Computed values

compound, symmetry, theory, remark, calculated energy band gap [eV], lab value
Ba7Sr2, P-31m, r2SCAN meta-GGA, -, 0.00, -
BaSr2TeO6, "P21/c, No. 14", HSE06 hybrid DFT, -, 4.94, "BaSr2TeO6 (phase not stated): optical gap = 5.17 eV (powder, doped with Dy3+, x = 0.06, diffuse reflectance Tauc plot)"
KNi3AlSi3O10(OH)2, "P1, No. 1", HSE06 hybrid DFT, -, 4.56, -
Ca8RhPd2, Cm, r2SCAN meta-GGA, -, 0.00, -
KPN2, "I-42d, No. 122", r2SCAN meta-GGA, -, 4.43, -
ScCu4P2, "R-3m, No. 166", r2SCAN meta-GGA, -, 0.00, -
C6H18I4N2Pb, P21/c, HSE06 hybrid DFT, -, 2.80, -
La2Pr2O4Se3, "Amm2, No. 38", HSE06 hybrid DFT, 4f levels left out, 2.23, -
C8H20N22O6, "P-1, No. 2", HSE06 hybrid DFT, -, 4.02, -
Ag2HgPdCl6, "P-1, No. 2", r²SCAN+rVV10, -, 1.70, -
Mg4Co5Te3O18, "C2/c, No. 15", r²SCAN+U, -, 2.34, -
Mn4(C2O4)(PO4)2·2H2O, P21/c, r²SCAN+U+rVV10, -, 2.48, -
NbS2, "R-3m, No. 166", HSE06 hybrid DFT, -, 0.00, "NbS2 (phase not stated): band gap = 0 eV (a metal, no gap)"
ordered CdSnAs0.5P1.5, "C2, No. 5", GW (G0W0@r²SCAN), -, 0.93, -
DyAuSn, "P63mc, No. 186", HSE06 hybrid DFT, 4f levels left out, 0.00, -
NaCaZnScSi4O12, C2, r2SCAN meta-GGA, -, 5.44, -